Q: What does GGA-PBEsol give for the (010) face of ordered In0.5Al0.5P (Cm) (film 4.0 angstroms in thickness)?
A: The mean distance to the nearest neighbour is 2.351 Å, the distance between the film's outermost nuclei is 2.860 Å and the shortest distance between two atoms is 2.305 Å.

Q: What does r²SCAN give for ditantalum silicide (I4/mcm)?
A: The density of states within about 0.4 eV of the Fermi level is 0.538 states/eV per atom.

Q: What does GGA-PBE give for the (010) face of Ge1 N2 O1 Si1 (Cc) (film 5.6 angstroms in thickness) (remark: doubtful: it includes the strain energy of another functional's geometry)?
A: The surface energy is 1.75 J/m².

Task: estimate the GGA-PBE result for the (001) face of MnP-type nickel monosilicide (film 8.5 angstroms in thickness).
Answer: work function 4.54 eV
Experiment gives NiSi (Pnma) a work function of 4.82 eV.

Q: What does r²SCAN give for the neutral C vacancy (site 1 of 3) in C5 Ti8 (R-3m) (26 atoms/cell)?
A: The density of states within about 0.4 eV of the Fermi level is 0.573 states/eV per atom.

Task: estimate the GGA-PBE result for the (100) face of Ca1 Mn1 Si1 (P4/nmm) (film 9.8 angstroms in thickness).
Answer: surface energy 1.23 J/m²

Task: estimate the PBE+D3(BJ) result for the (11-20) face of Mg1 O3 Zn2 (P3m1) (film 8.1 angstroms in thickness) (remark: doubtful: it includes the strain energy of another functional's geometry).
Answer: surface energy 1.43 J/m²

Task: estimate the r2SCAN+D3(BJ) result for NbMo3S8 (Pmm2) (remark: doubtful).
Answer: density of states within about 0.4 eV of the Fermi level 0.224 states/eV per atom